First-principles data

LuRe2SiC [Cmcm] | SevenNet-l3i5 (machine-learned potential) | lowest optical phonon at the zone centre (negative if imaginary): 41.59 cm⁻¹
Au₅Cl₄Br [#139] | GGA-PBEsol | lowest optical phonon at the zone centre (negative if imaginary): -44.73 cm⁻¹
VTi2GeSi5 [I4mm] | PET-OMat-S (machine-learned potential) | lowest optical phonon at the zone centre (negative if imaginary): 117.2 cm⁻¹
Ag3Cu3Sb2 [Pmm2] | PET-OMat-S (machine-learned potential) | lowest optical phonon at the zone centre (negative if imaginary): 17.28 cm⁻¹
Zr2Fe [I4/mcm], +1.5% uniaxial strain along [100] | GGA-PBEsol | lowest optical phonon at the zone centre (negative if imaginary): 73.19 cm⁻¹
CaLaFeTiO₆ [#216] | MACE-MPA-0 (machine-learned potential) | lowest optical phonon at the zone centre (negative if imaginary): -212.3 cm⁻¹
Zn₂STe [#160], +0.8% isotropic strain within the (0001) plane | GGA-PBEsol | lowest optical phonon at the zone centre (negative if imaginary): 49.08 cm⁻¹
In₂Ge₂O₇ [#227], at 4.5 GPa | GGA-PBEsol | lowest optical phonon at the zone centre (negative if imaginary): 66.28 cm⁻¹ | mean electronic relative permittivity: 4.646 | long-wavelength refractive index (mean over directions): 2.156 | birefringence (extraordinary less ordinary index): 0.000
B2 YZn [#221], +2% isotropic strain within the (111) plane | LDA | lowest optical phonon at the zone centre (negative if imaginary): 135.9 cm⁻¹
CePdSn [#216] | LDA | lowest optical phonon at the zone centre (negative if imaginary): 122.5 cm⁻¹
scheelite-type KTcO4 [I41/a], at 9 GPa | r²SCAN | lowest optical phonon at the zone centre (negative if imaginary): 84.45 cm⁻¹
Na₄AsBr [#139], -1% isotropic strain within the (001) plane | vdW-DF-C09 | lowest optical phonon at the zone centre (negative if imaginary): 47.00 cm⁻¹
B₃AlP₂As₂ [#8] | GGA-PBEsol | lowest optical phonon at the zone centre (negative if imaginary): 54.88 cm⁻¹
Pb₃ZrTi₂O₉ [#35] | PET-OMAD-S (machine-learned potential) (remark: doubtful: it relaxed to a cell whose proportions differ from the given one's by over 8%) | lowest optical phonon at the zone centre (negative if imaginary): 36.01 cm⁻¹
PbSiP₂ [#160] | optB88-vdW | lowest optical phonon at the zone centre (negative if imaginary): 64.45 cm⁻¹
defect chalcopyrite HgGa2S4 [I-4], +1.5% biaxial strain in the (001) plane | GGA-PBEsol | lowest optical phonon at the zone centre (negative if imaginary): 56.60 cm⁻¹ | mean electronic relative permittivity: 6.890 | long-wavelength refractive index (mean over directions): 2.625 [lab value: unstrained HgGa2S4 (I-4): refractive index 2.472 (single crystal, at 1150 nm, in the basal plane, 293 K)]
hcp Ag, ε_biax = +1.5% in the (0001) plane, all other strains zero | GGA-PBE | lowest optical phonon at the zone centre (negative if imaginary): 64.09 cm⁻¹
TiMoRh₃Co₃ [#99] | GGA-PBEsol | lowest optical phonon at the zone centre (negative if imaginary): 149.4 cm⁻¹
Rb4PtPdC4 [P-3m1], +3% biaxial strain in the (0001) plane, other dimensions held | GGA-PBEsol | lowest optical phonon at the zone centre (negative if imaginary): 32.06 cm⁻¹
BiScO₃ [#167] | r²SCAN | lowest optical phonon at the zone centre (negative if imaginary): -148.4 cm⁻¹
SnGeSi₂O₈ [#5] | GGA-PBE | lowest optical phonon at the zone centre (negative if imaginary): 61.47 cm⁻¹
WB4 [Immm], +1.5% biaxial strain in the (001) plane | GGA-PBEsol | lowest optical phonon at the zone centre (negative if imaginary): 290.9 cm⁻¹
MoCu [#123] | GGA-PBE | lowest optical phonon at the zone centre (negative if imaginary): 153.5 cm⁻¹
MoO₃ [#221] | PET-OMat-S (machine-learned potential) | lowest optical phonon at the zone centre (negative if imaginary): -319.0 cm⁻¹
Tc2Al [I4/mmm], -0.75% uniaxial strain along [001] | GGA-PBEsol | lowest optical phonon at the zone centre (negative if imaginary): 270.8 cm⁻¹
BaCaZr₂O₆ [#121] | MACE-MPA-0 (machine-learned potential) | lowest optical phonon at the zone centre (negative if imaginary): -110.5 cm⁻¹
GeBi₂S₂Te₂, atomically thin sheet, +3.2% in-plane uniaxial strain perpendicular to the shortest lattice vector, other dimensions fixed | PET-OMat-S (machine-learned potential) | lowest optical phonon at the zone centre (negative if imaginary): 24.25 cm⁻¹
SrAl₂HfO₆ [#155] | SevenNet-l3i5 (machine-learned potential) | lowest optical phonon at the zone centre (negative if imaginary): -230.9 cm⁻¹
MoOS [#216], strained +1.8% in shear between [001] and [110] | GGA-PBE | lowest optical phonon at the zone centre (negative if imaginary): 237.2 cm⁻¹
1T-PtS₂ | LDA (remark: doubtful: it relaxed to a cell whose proportions differ from the given one's by over 8%) | lowest optical phonon at the zone centre (negative if imaginary): 288.9 cm⁻¹
TaWAl [#187] | EAM (force field) | lowest optical phonon at the zone centre (negative if imaginary): -98.28 cm⁻¹
cubic perovskite PbTiO₃, initialized in Pm-3m symmetry | LDA | lowest optical phonon at the zone centre (negative if imaginary): -139.4 cm⁻¹ | mean electronic relative permittivity: 8.579 [lab value: PbTiO3 (P4mm): electronic permittivity 7 (300 K)]